According to MACE-MPA-0 (machine-learned potential), SbAsTa2O8 in Pnn2 (remark: doubtful: the cell and its end members may not have kept one structure) has a mixing enthalpy with respect to Pnna AsTaO$_{4}$ and Pnna SbTaO$_{4}$ of 0.487 meV per atom.